amorphous In-Ga-Zn oxide (In:Ga:Zn = 3:2:1), O atom (bonded to 2 In and 1 Ga; 1.54 Å from the defect) at interstitial H (charge -1; as a hydroxyl; nearest metals Ga at 2.4 Å, Ga at 2.5 Å, Zn at 2.5 Å, In at 2.7 Å and In at 2.7 Å)
functional: r2SCAN
remark: not checked against measurements; a learned potential made the glass; it may ionize in a larger cell; metals trap two of the electrons, and in HSE06 such forms are almost never as stable as charge +1; without the cell's charged background, about 0.2 eV higher per unit of positive charge; with the core hole its sign may differ
initial-state O 1s core-level shift (CLS) from the mean O binding energy in the defect-free film: -0.19 eV
O 1s binding energy shift in the initial-state approximation, relative to the same atom without the defect: 0.18 eV

non-crystalline Ga-Zn oxide of metal composition Ga:Zn = 2:1, O atom (bonded to 2 Ga and 1 Zn; 3.81 Å from the defect) at interstitial H (charge -1; as a hydroxyl; nearest metals Ga at 2.4 Å, Zn at 2.5 Å, Ga at 2.7 Å, Zn at 2.8 Å and Ga at 2.9 Å)
functional: r2SCAN
remark: not checked against measurements; a learned potential made the glass; metals trap two of the electrons; includes a lasting rearrangement of the glass; without the cell's charged background, about 0.2 eV higher per unit of positive charge; with the core hole its sign may differ
initial-state O 1s core-level shift (CLS) from the mean O binding energy in the defect-free film: -0.14 eV
O 1s binding energy shift in the initial-state approximation, relative to the same atom without the defect: 0.10 eV

amorphous InGaZnO₄ quenched at 270 K/ps, O atom (bonded to 2 In and 2 Zn; to 3 In and 1 Zn without the defect; 2.26 Å from the defect) at an O vacancy with one H 4.6 Å away (charge +1; as H on metal; the missing O was bonded to 1 In and 3 Zn; the metals nearest to the vacant site are Zn at 1.9 Å, Zn at 2.3 Å, In at 2.6 Å, Zn at 2.9 Å and Ga at 3.2 Å)
functional: r2SCAN
remark: not checked against measurements; a learned potential made the glass; includes a lasting rearrangement of the glass; without the cell's charged background, about 0.2 eV higher per unit of positive charge; with the core hole its sign may differ
initial-state O 1s core-level shift (CLS) from the mean O binding energy in the defect-free film: 0.49 eV
O 1s binding energy shift in the initial-state approximation, relative to the same atom without the defect: 0.60 eV

non-crystalline In-Ga oxide of metal composition In:Ga = 1:1, O atom (bonded to 3 In and 1 Ga; 3.77 Å from the defect) at an O vacancy holding one H (charge -1; as H on metal; the missing O was bonded to 1 In and 2 Ga; nearest metals Ga at 1.6 Å, Ga at 1.6 Å, In at 2.3 Å, In at 3.4 Å and Ga at 3.6 Å)
functional: r2SCAN
remark: not checked against measurements; a learned potential made the glass; metals trap two of the electrons, and in HSE06 such forms are almost never as stable as charge +1; without the cell's charged background, about 0.2 eV higher per unit of positive charge; with the core hole its sign may differ
initial-state O 1s core-level shift (CLS) from the mean O binding energy in the defect-free film: 0.45 eV
O 1s binding energy shift in the initial-state approximation, relative to the same atom without the defect: 0.02 eV

non-crystalline In-Ga oxide of metal composition In:Ga = 3:1, O atom (bonded to 4 In; 2.48 Å from the defect) at an O vacancy (charge +2; the missing O was bonded to 4 In; nearest metals In at 2.2 Å, In at 2.4 Å, In at 2.7 Å, In at 2.7 Å and In at 3.3 Å)
functional: r2SCAN
remark: not checked against measurements; a learned potential made the glass; includes a lasting rearrangement of the glass; without the cell's charged background, about 0.2 eV higher per unit of positive charge; with the core hole its sign may differ
initial-state O 1s core-level shift (CLS) from the mean O binding energy in the defect-free film: 0.84 eV
O 1s binding energy shift in the initial-state approximation, relative to the same atom without the defect: 0.48 eV

amorphous In-Ga oxide (In:Ga = 1:5), O atom (bonded to 2 In and 1 Ga; to 2 In and 2 Ga without the defect; 2.63 Å from the defect) at an O vacancy (charge +2; the missing O was bonded to 3 Ga; nearest metals Ga at 1.6 Å, Ga at 2.0 Å, Ga at 2.1 Å, In at 2.9 Å and Ga at 3.6 Å)
functional: r2SCAN
remark: not checked against measurements; a learned potential made the glass; without the cell's charged background, about 0.2 eV higher per unit of positive charge; with the core hole its sign may differ
initial-state O 1s core-level shift (CLS) from the mean O binding energy in the defect-free film: -0.25 eV
O 1s binding energy shift in the initial-state approximation, relative to the same atom without the defect: -0.56 eV

amorphous Ga-Zn oxide (Ga:Zn = 1:5), O atom (bonded to 4 Zn; 3.48 Å from the defect) at interstitial H (charge +1; as a hydroxyl; nearest metals Zn at 2.5 Å, Zn at 2.5 Å, Zn at 2.6 Å, Zn at 2.8 Å and Zn at 2.9 Å)
functional: r2SCAN
remark: not checked against measurements; a learned potential made the glass; includes a lasting rearrangement of the glass; without the cell's charged background, about 0.2 eV higher per unit of positive charge; with the core hole its sign may differ
initial-state O 1s core-level shift (CLS) from the mean O binding energy in the defect-free film: -0.14 eV
O 1s binding energy shift in the initial-state approximation, relative to the same atom without the defect: -0.31 eV

amorphous In-Ga-Zn oxide (In:Ga:Zn = 1:2:1), O atom (bonded to 2 In and 1 Ga; 2.50 Å from the defect) at interstitial H (charge +1; as a hydroxyl; nearest metals Zn at 2.3 Å, In at 2.4 Å, Ga at 2.6 Å, In at 2.6 Å and Ga at 2.8 Å)
functional: r2SCAN
remark: not checked against measurements; a learned potential made the glass; without the cell's charged background, about 0.2 eV higher per unit of positive charge; with the core hole its sign may differ
initial-state O 1s core-level shift (CLS) from the mean O binding energy in the defect-free film: -0.20 eV
O 1s binding energy shift in the initial-state approximation, relative to the same atom without the defect: 0.05 eV

amorphous In-Zn oxide (In:Zn = 5:1), O atom (bonded to 4 In; 3.34 Å from the defect) at interstitial H (charge -1; as a hydroxyl; nearest metals Zn at 2.5 Å, In at 2.7 Å, In at 2.9 Å, In at 2.9 Å and In at 3.1 Å)
functional: r2SCAN
remark: not checked against measurements; a learned potential made the glass; it may ionize in a larger cell; metals trap two of the electrons, and in HSE06 such forms are almost never as stable as charge +1; includes a lasting rearrangement of the glass; without the cell's charged background, about 0.2 eV higher per unit of positive charge; with the core hole its sign may differ
initial-state O 1s core-level shift (CLS) from the mean O binding energy in the defect-free film: -0.26 eV
O 1s binding energy shift in the initial-state approximation, relative to the same atom without the defect: -0.02 eV

amorphous In-Ga-Zn oxide (In:Ga:Zn = 5:1:6), O atom (bonded to 2 In and 2 Zn; 3.80 Å from the defect) at interstitial H (charge -1; as H on metal; nearest metals Zn at 1.6 Å, In at 2.0 Å, Zn at 2.4 Å, Zn at 2.6 Å and Zn at 3.2 Å)
functional: r2SCAN
remark: not checked against measurements; a learned potential made the glass; usually not the lowest form at this charge; includes a lasting rearrangement of the glass; without the cell's charged background, about 0.2 eV higher per unit of positive charge; with the core hole its sign may differ
initial-state O 1s core-level shift (CLS) from the mean O binding energy in the defect-free film: -0.05 eV
O 1s binding energy shift in the initial-state approximation, relative to the same atom without the defect: 0.07 eV

amorphous Ga-Zn oxide (Ga:Zn = 5:1), O atom (bonded to 3 Ga; 2.67 Å from the defect) at an O vacancy holding one H (charge -1; as H on metal; the missing O was bonded to 3 Ga; nearest metals Ga at 1.5 Å, Ga at 1.5 Å, Ga at 1.8 Å, Ga at 3.3 Å and Ga at 3.5 Å)
functional: r2SCAN
remark: not checked against measurements; a learned potential made the glass; metals trap two of the electrons; without the cell's charged background, about 0.2 eV higher per unit of positive charge; with the core hole its sign may differ
initial-state O 1s core-level shift (CLS) from the mean O binding energy in the defect-free film: 0.29 eV
O 1s binding energy shift in the initial-state approximation, relative to the same atom without the defect: -0.24 eV

non-crystalline In-Ga oxide of metal composition In:Ga = 2:1, O atom (bonded to 3 Ga; 2.38 Å from the defect) at interstitial H (charge -1; as H on metal; nearest metals Ga at 1.8 Å, In at 1.9 Å, Ga at 2.5 Å, Ga at 2.9 Å and Ga at 3.1 Å)
functional: r2SCAN
remark: not checked against measurements; a learned potential made the glass; usually not the lowest form at this charge; without the cell's charged background, about 0.2 eV higher per unit of positive charge; with the core hole its sign may differ
initial-state O 1s core-level shift (CLS) from the mean O binding energy in the defect-free film: 0.56 eV
O 1s binding energy shift in the initial-state approximation, relative to the same atom without the defect: -0.11 eV

non-crystalline In-Zn oxide of metal composition In:Zn = 1:3, O atom (bonded to 1 In and 3 Zn; to 3 Zn without the defect; 2.45 Å from the defect) at interstitial H (charge -1; as H on metal; nearest metals Zn at 1.6 Å, Zn at 1.7 Å, Zn at 2.8 Å, Zn at 3.1 Å and Zn at 3.2 Å)
functional: r2SCAN
remark: not checked against measurements; a learned potential made the glass; usually not the lowest form at this charge; includes a lasting rearrangement of the glass; without the cell's charged background, about 0.2 eV higher per unit of positive charge; with the core hole its sign may differ
initial-state O 1s core-level shift (CLS) from the mean O binding energy in the defect-free film: -0.36 eV
O 1s binding energy shift in the initial-state approximation, relative to the same atom without the defect: -0.11 eV

amorphous In-Ga-Zn oxide (In:Ga:Zn = 2:1:3), O atom (bonded to 1 Ga and 2 Zn; 3.11 Å from the defect) at an O vacancy holding one H (charge -1; as H on metal; the missing O was bonded to 2 In, 1 Ga and 1 Zn; nearest metals In at 1.8 Å, In at 2.2 Å, Ga at 2.4 Å, Zn at 2.8 Å and Zn at 3.4 Å)
functional: r2SCAN
remark: not checked against measurements; a learned potential made the glass; it may ionize in a larger cell; metals trap two of the electrons, and in HSE06 such forms are almost never as stable as charge +1; includes a lasting rearrangement of the glass; without the cell's charged background, about 0.2 eV higher per unit of positive charge; with the core hole its sign may differ
initial-state O 1s core-level shift (CLS) from the mean O binding energy in the defect-free film: 0.11 eV
O 1s binding energy shift in the initial-state approximation, relative to the same atom without the defect: -0.06 eV

non-crystalline In-Zn oxide of metal composition In:Zn = 2:1, O atom (bonded to 1 In and 3 Zn; 3.18 Å from the defect) at interstitial H (charge -1; as a hydroxyl; nearest metals Zn at 2.3 Å, In at 2.5 Å, In at 2.7 Å, In at 2.8 Å and In at 2.9 Å)
functional: r2SCAN
remark: not checked against measurements; a learned potential made the glass; it may ionize in a larger cell; metals trap two of the electrons, and in HSE06 such forms are almost never as stable as charge +1; without the cell's charged background, about 0.2 eV higher per unit of positive charge; with the core hole its sign may differ
initial-state O 1s core-level shift (CLS) from the mean O binding energy in the defect-free film: -0.12 eV
O 1s binding energy shift in the initial-state approximation, relative to the same atom without the defect: -0.02 eV

amorphous In-Ga-Zn oxide (In:Ga:Zn = 1:1:4), O atom (bonded to 1 In, 1 Ga and 1 Zn; 3.28 Å from the defect) at an O vacancy holding one H (charge -1; as H on metal; the missing O was bonded to 1 In and 3 Zn; nearest metals Zn at 1.7 Å, Zn at 1.9 Å, Zn at 2.0 Å, In at 2.4 Å and Zn at 3.6 Å)
functional: r2SCAN
remark: not checked against measurements; a learned potential made the glass; it may ionize in a larger cell; metals trap two of the electrons, and in HSE06 such forms are almost never as stable as charge +1; includes a lasting rearrangement of the glass; without the cell's charged background, about 0.2 eV higher per unit of positive charge; with the core hole its sign may differ
initial-state O 1s core-level shift (CLS) from the mean O binding energy in the defect-free film: -0.39 eV
O 1s binding energy shift in the initial-state approximation, relative to the same atom without the defect: 0.21 eV

amorphous Ga2O3, O atom (bonded to 3 Ga; 3.02 Å from the defect) at interstitial H (charge -1; as H on metal; nearest metals Ga at 1.5 Å, Ga at 2.4 Å, Ga at 3.1 Å, Ga at 3.2 Å and Ga at 3.3 Å)
functional: r2SCAN
remark: not checked against measurements; a learned potential made the glass; usually not the lowest form at this charge; without the cell's charged background, about 0.2 eV higher per unit of positive charge; with the core hole its sign may differ
initial-state O 1s core-level shift (CLS) from the mean O binding energy in the defect-free film: -0.58 eV
O 1s binding energy shift in the initial-state approximation, relative to the same atom without the defect: -0.13 eV

non-crystalline In–Ga–Zn oxide with [In]:[Ga]:[Zn] = 1:4:1, O atom (bonded to 3 In; 3.48 Å from the defect) at an O vacancy holding one H (charge +1; as H on metal; the missing O was bonded to 3 Ga; nearest metals Ga at 1.7 Å, Ga at 1.9 Å, Ga at 2.4 Å, Ga at 3.6 Å and Ga at 3.8 Å)
functional: r2SCAN
remark: not checked against measurements; a learned potential made the glass; without the cell's charged background, about 0.2 eV higher per unit of positive charge; with the core hole its sign may differ
initial-state O 1s core-level shift (CLS) from the mean O binding energy in the defect-free film: -0.65 eV
O 1s binding energy shift in the initial-state approximation, relative to the same atom without the defect: 0.13 eV

non-crystalline Ga-Zn oxide of metal composition Ga:Zn = 1:1, O atom (of a hydroxyl; neighbours Ga at 1.86 Å (which has 4 O), Zn at 2.16 Å (4 O), Zn at 2.20 Å (4 O); H at 1.046 Å; 1.05 Å from the defect) at interstitial H (charge -1; as a hydroxyl; nearest metals Ga at 2.3 Å, Zn at 2.4 Å, Zn at 2.6 Å, Zn at 2.7 Å and Zn at 2.9 Å)
functional: r2SCAN
remark: not checked against measurements; a learned potential made the glass; metals trap two of the electrons; without the cell's charged background, about 0.2 eV higher per unit of positive charge; with the core hole its sign may differ
initial-state O 1s core-level shift (CLS) from the mean O binding energy in the defect-free film: 0.73 eV
O 1s binding energy shift in the initial-state approximation, relative to the same atom without the defect: 0.72 eV

non-crystalline Ga-Zn oxide of metal composition Ga:Zn = 1:2, O atom (bonded to 1 Ga and 2 Zn; 3.98 Å from the defect) at interstitial H (charge +1; as a hydroxyl; nearest metals Zn at 2.4 Å, Ga at 2.4 Å, Zn at 2.5 Å, Zn at 2.7 Å and Ga at 2.9 Å)
functional: r2SCAN
remark: not checked against measurements; a learned potential made the glass; without the cell's charged background, about 0.2 eV higher per unit of positive charge; with the core hole its sign may differ
initial-state O 1s core-level shift (CLS) from the mean O binding energy in the defect-free film: 0.01 eV
O 1s binding energy shift in the initial-state approximation, relative to the same atom without the defect: -0.09 eV

non-crystalline In–Ga–Zn oxide with [In]:[Ga]:[Zn] = 10:1:1, O atom (bonded to 2 In and 1 Zn; 3.16 Å from the defect) at interstitial H (charge -1; as H on metal; nearest metals In at 1.7 Å, Zn at 2.2 Å, Ga at 3.0 Å, In at 3.1 Å and In at 3.5 Å)
functional: r2SCAN
remark: not checked against measurements; a learned potential made the glass; usually not the lowest form at this charge; includes a lasting rearrangement of the glass; without the cell's charged background, about 0.2 eV higher per unit of positive charge; with the core hole its sign may differ
initial-state O 1s core-level shift (CLS) from the mean O binding energy in the defect-free film: -0.14 eV
O 1s binding energy shift in the initial-state approximation, relative to the same atom without the defect: -0.13 eV

non-crystalline In–Ga–Zn oxide with [In]:[Ga]:[Zn] = 1:3:2, O atom (bonded to 2 Ga and 2 Zn; 2.72 Å from the defect) at an O vacancy (charge +2; the missing O was bonded to 3 Ga and 1 Zn; nearest metals Ga at 2.1 Å, Ga at 2.3 Å, Ga at 2.3 Å, Zn at 2.4 Å and Ga at 3.0 Å)
functional: r2SCAN
remark: not checked against measurements; a learned potential made the glass; without the cell's charged background, about 0.2 eV higher per unit of positive charge; with the core hole its sign may differ
initial-state O 1s core-level shift (CLS) from the mean O binding energy in the defect-free film: 0.94 eV
O 1s binding energy shift in the initial-state approximation, relative to the same atom without the defect: 0.53 eV

amorphous In-Ga-Zn oxide (In:Ga:Zn = 2:1:2), O atom (bonded to 2 In and 1 Ga; 3.12 Å from the defect) at interstitial H (charge -1; as H on metal; nearest metals Ga at 1.7 Å, In at 1.8 Å, Zn at 3.0 Å, In at 3.0 Å and Zn at 3.1 Å)
functional: r2SCAN
remark: not checked against measurements; a learned potential made the glass; usually not the lowest form at this charge; includes a lasting rearrangement of the glass; without the cell's charged background, about 0.2 eV higher per unit of positive charge; with the core hole its sign may differ
initial-state O 1s core-level shift (CLS) from the mean O binding energy in the defect-free film: -0.13 eV
O 1s binding energy shift in the initial-state approximation, relative to the same atom without the defect: 0.27 eV

amorphous In-Ga-Zn oxide (In:Ga:Zn = 2:3:1), O atom (bonded to 1 In, 1 Ga and 1 Zn; 2.92 Å from the defect) at interstitial H (charge -1; as H on metal; nearest metals Zn at 1.7 Å, Zn at 2.0 Å, In at 2.4 Å, In at 2.8 Å and Ga at 3.6 Å)
functional: r2SCAN
remark: not checked against measurements; a learned potential made the glass; usually not the lowest form at this charge; includes a lasting rearrangement of the glass; without the cell's charged background, about 0.2 eV higher per unit of positive charge; with the core hole its sign may differ
initial-state O 1s core-level shift (CLS) from the mean O binding energy in the defect-free film: -0.36 eV
O 1s binding energy shift in the initial-state approximation, relative to the same atom without the defect: -0.12 eV